Simulation summary

CoSb2Te4, sheet by GGA-PBE -> E_vac − EF 4.1 eV
NdLaBr4, sheet, biaxial in-plane strain ε = +1.5% by RPBE -> E_vac − EF 4.0 eV
Zn2In2S5, sheet, biaxial in-plane strain ε = +3% by SCAN (remark: doubtful) -> E_vac − EF 4.1 eV
C, sheet, biaxial in-plane strain ε = -1.6% by SCAN (remark: doubtful) -> E_vac − EF 4.1 eV
NbSe2, sheet, +1.5% uniaxial strain in its plane, at right angles to a shortest lattice vector, other dimensions held by r²SCAN -> E_vac − EF 5.7 eV
NbMoTe4, sheet, biaxial in-plane strain ε = +1% by GGA-PBEsol -> E_vac − EF 4.9 eV
MoReSe4, sheet by GGA-PBEsol -> E_vac − EF 4.3 eV
ZrSnSe4, sheet, biaxial in-plane strain ε = -1.6% by DFT-LDA -> E_vac − EF 5.8 eV
MoReS4, sheet by GGA-PBE -> E_vac − EF 4.5 eV
MoTiSe3Te, sheet by GGA-PBE (remark: doubtful) -> E_vac − EF 4.5 eV
ordered W0.25Mo0.75Se0.25Te1.75, sheet by PBE+D3(BJ) (remark: doubtful) -> E_vac − EF 4.4 eV
NbSSe, sheet, uniaxial strain εyy = -0.75%, y in-plane and ⊥ shortest lattice vector by RPBE+SOC (remark: doubtful) -> E_vac − EF 5.5 eV